Simulation summary

Crystal; Symmetry; Theory; Remark; Energy of formation [eV/atom]
Ni2Co2RuSi10; R3m; MACE-MPA-0 (machine-learned potential); -; -0.40
Zn8SeTe7; R3m; PBEsol+D3; doubtful: it includes the strain energy of another functional's geometry; -0.23